First-principles data

Calculations on AcI3 [P63/m] (temperature: 200) with Boltzmann equation in PET-OMat (on a structure that the potential relaxed and DFT didn't) yield a Tr(κ_L)/3 at 200 K (BTE, ML interatomic potential) of 1.00 W m⁻¹ K⁻¹, a largest principal value of the lattice thermal conductivity tensor at 200 K (machine learning interatomic potential, phonon BTE) of 1.50 W m⁻¹ K⁻¹, a smallest eigenvalue of κ_lat (ML potential, phonon BTE, T = 200 K) of 0.70 W m⁻¹ K⁻¹, a MLIP-based Boltzmann-transport lattice thermal conductivity anisotropy (highest/lowest direction) at 200 K of 2.13, a MLIP-BTE average κ_lat at 200 K with no isotope scattering of 1.00 W m⁻¹ K⁻¹ and a MLIP-predicted mean relative line width of the phonon modes at 200 K from the Peierls-Boltzmann equation of 2.2 %.